1. monoclinic calcium peroxide (C2/c, no. 15), Y$_\text{Ca}$ defect, x_Y = 5.56%: HSE06 computed largest E$_g$ near the Fermi energy 3.514 eV, computed energy gap between occupied and unoccupied states 0.000 eV
2. monoclinic RhPO$_5$ (C2/c, no. 15), neutral V$_\text{Rh}$ defect, 28-atom supercell, elemental reference states: HSE06 (remark: doubtful: it includes the strain energy of another functional's geometry) defect formation enthalpy ΔH$_f$ 7.9 eV
3. monoclinic ordered Mg$_{0.5}$Cd$_{0.5}$S$_{0.25}$Te$_{0.75}$ (Pm, no. 6), As$_\text{S}$ defect, substituted fraction x = 1/4: HSE06 (remark: doubtful: the k-mesh, or the interpolation on it, may be too coarse) computed largest E$_g$ near the Fermi energy 1.811 eV
4. Fe5Pt2Pd2Ni (P4mm), (110) surface, 7.5 Å film: GGA-PBEsol magnetic moment per atom 1.7 Bohr magnetons per atom
5. rhombohedral Cd$_2$BiSbO$_6$ (R3, no. 146): GGA-PBEsol electron effective mass 0.87 m_0
6. hexagonal Ti$_6$CoGa$_2$ (P$\bar{6}$2m, no. 189): LDA elastic modulus C$_{33}$ 218.6 GPa, elastic modulus C$_{44}$ 65.83 GPa, Poisson's ratio (Voigt–Reuss–Hill average) 0.307
7. rhombohedral SrPd$_2$Al (R$\bar{3}$m, no. 166), (11$\bar{2}$0) surface plane, t$_{film}$ = 8.7 Å: r²SCAN+rVV10 surface formation energy 1.2 J m⁻²
8. cubic Ba$_2$ZrGeO$_6$ (Fm$\bar{3}$m, no. 225), Al$_\text{Ge}$ defect, substituted fraction x = 1/4: TM computed largest E$_g$ near the Fermi energy 4.107 eV, computed energy gap between occupied and unoccupied states 0.000 eV
9. Hf4Ru7Si6 (Im-3m), neutral Ru vacancy (6-fold site), 34-atom cell: vdW-DF2 D(E) averaged from about 0.4 eV below to about 0.4 eV above E$_F$ 0.735 states/eV per atom
10. monoclinic Ca$_3$Sb$_2$S$_4$Te$_2$ (C2/m, no. 12), neutral H$_\text{i}$ defect, 33-atom supercell, elemental reference states: rVV10 defect formation enthalpy ΔH$_f$ 1.5 eV
11. AuAg (Imma): r²SCAN enthalpy of formation -0.1 eV per atom [experiment: Ag0.5Au0.5 (alloy, Fm-3m): formation enthalpy -0.0412 eV/atom (solid solution)]
12. monoclinic Al$_3$GaBP$_5$ (Cm, no. 8): r²SCAN bulk modulus B$_0$ 98 GPa
13. tetragonal Hf$_5$CuZn$_4$ (P4/mmm, no. 123), neutral V$_\text{Zn}$ defect (site 2 of 2), supercell size: 40 atoms: r²SCAN D(E) averaged from about 0.4 eV below to about 0.4 eV above E$_F$ 0.676 states/eV per atom
14. rhombohedral Au$_3$TaSe$_3$S (R3m, no. 160): PET-OMat-S (machine-learned potential) bulk modulus B$_0$ 28 GPa
15. trigonal ordered W$_{1.5}$Mo$_{1.5}$CrN$_4$ (P3m1, no. 156): MACE-MPA-0 (machine-learned potential) polycrystalline shear modulus in the Voigt-Reuss-Hill approximation 199.2 GPa, Young's modulus E in the Hill approximation 517.8 GPa, elastic modulus C$_{11}$ 680.7 GPa, elastic modulus C$_{12}$ 319.8 GPa, elastic modulus C$_{13}$ 260.0 GPa, elastic modulus C$_{33}$ 846.9 GPa
16. AlIn2GaP3Sb (Pm): r²SCAN bulk modulus B$_0$ 68 GPa
17. tetragonal Zr$_2$Co$_2$Au (P4/mbm, no. 127): HSE06 D(E) averaged from about 0.2 eV below to about 0.2 eV above E$_F$ 0.622 states/eV per atom
18. trigonal TaMo$_3$S$_7$Se (P3m1, no. 156), As$_\text{Se}$ defect, substituted fraction x = 1/4: r²SCAN+D3(BJ)+SOC D(E) averaged from about 0.4 eV below to about 0.4 eV above E$_F$ 0.285 states/eV per atom
19. monoclinic LaNb$_2$O$_6$ (C2/m, no. 12), (110) surface plane, t$_{film}$ = 3.7 Å: SevenNet-l3i5 (machine-learned potential) surface formation energy 0.6 J m⁻²
20. Ga4NAs2Sb (I-42m), C substituting for N, 1 in 4: HSE06 (remark: doubtful: it includes the strain energy of another functional's geometry) substitution energy 2.2 eV
21. orthorhombic CoNiB$_2$ (Pmc2$_1$, no. 26): GGA-PBEsol D(E) averaged from about 0.4 eV below to about 0.4 eV above E$_F$ 0.498 states/eV per atom, polycrystalline shear modulus in the Voigt-Reuss-Hill approximation 134.9 GPa, Young's modulus E in the Hill approximation 352.8 GPa, maximum zone-centre phonon frequency ω$_{max}$ of the modelled cell 770.1 cm-1, ΔE$_{mix}$ vs. Pnma CoB and Pnma NiB 12.26 meV/atom, Poisson's ratio (Voigt–Reuss–Hill average) 0.307
22. tetragonal Nb$_8$Mn (I4/mmm, no. 139), (100) surface plane, t$_{film}$ = 19.3 Å: HSE06 E$_{vac}$ − E$_F$ 3.7 eV
23. CaNbB4 (P6/mmm), (11-20) surface, 7.7 Å film: r²SCAN average nearest-neighbor distance ⟨d$_{NN}$⟩ 2.001 Å, film thickness t from the outermost nuclear positions 7.254 Å, shortest interatomic distance 1.653 Å
24. trigonal ordered Cs$_{0.5}$Na$_{2.5}$Bi (P3m1, no. 156), (11$\bar{2}$0) surface plane, t$_{film}$ = 13.6 Å: LDA (remark: doubtful) E$_{vac}$ − E$_F$ 2.7 eV